Simulation summary

Within GGA-PBEsol, TaMo3C2N2 (space group P-6m2) is found to have a DOS near E_F (about ±0.4 eV) of 0.257 states/eV per atom.